Calculated properties

Q: What does HSE06 give for a S atom occupying an O lattice site (SO) (2-fold site) in LuSeO₃Cl in No. 62 (1 out of 12)?
A: The theoretical maximum bandgap in the neighbourhood of the Fermi energy is 4.900 eV and the theoretical electronic gap between occupied and empty levels is 4.900 eV.

Task: estimate the LAK result for neutral antisite Cs on the Rb sublattice (CsRb) in CsRbHgTe in No. 216 (32-atom cell, chemical potentials of the pure elements) (remark: doubtful: it includes the strain energy of another functional's geometry).
Answer: defect formation enthalpy ΔHf -0.1 eV

Q: What does MS-PBEl give for the (110) MgWRh₂ surface in No. 123 (slab thickness = 4.0 Å)?
A: The mean density of states in a window of roughly ±0.2 eV centred on EF is 0.811 states/eV per atom.

Task: estimate the MS1 result for neutral antisite Ga on the Al sublattice (GaAl) (site 3 of 3) in InGa₂Al₃Sb₆ in No. 6 (calculated in a cell of 48 atoms).
Answer: theoretical maximum bandgap in the neighbourhood of the Fermi energy 0.778 eV and theoretical electronic gap between occupied and empty levels 0.778 eV

Q: What does PBEsol+DMFT give for the (100) LaCoNiAs₂ surface in No. 119 (slab thickness = 8.1 Å)?
A: The highest long-lived on-site d-electron moment in the paramagnetic (PM) phase is 0.482 μ_B, the maximum equal-time d-shell moment is 1.449 μ_B and the ratio of the quasiparticle effective mass to the band mass is 1.400.

Task: estimate the PBEsol result for PdAl in No. 62.
Answer: mean atomic volume 15 Å3/atom

Task: estimate the r²SCAN result for a Co atom occupying an Au lattice site (CoAu) in L10 AuCu in No. 123 (1 out of 16) (remark: doubtful: the k-mesh, or the interpolation on it, may be too coarse).
Answer: unit-cell parameter a 2.844 angstrom and c-axis lattice parameter 3.556 angstrom

Task: estimate the HSE06 result for a neutral Sn vacancy (VSn) in Ti₃SnN in No. 63 (calculated in a cell of 30 atoms).
Answer: mean density of states in a window of roughly ±0.4 eV centred on EF 0.484 states/eV per atom